First-principles data

When Ga_N in GaN (charge -1, spin 1/2, about Cs symmetry, nucleus: Ga with 4 N at 1.92 to 1.96 Å, 4.99 Å from the atom with the most spin, mean of 2 alike) is calculated with HSE06 (remark: the isotropic part lacks core polarization), the ⁶⁹Ga principal hyperfine coupling constant (smallest in magnitude) is 32.4 MHz, the ⁶⁹Ga A-tensor eigenvalue of intermediate magnitude is 33.0 MHz and the principal value of A(⁶⁹Ga) with the greatest magnitude is 41.1 MHz.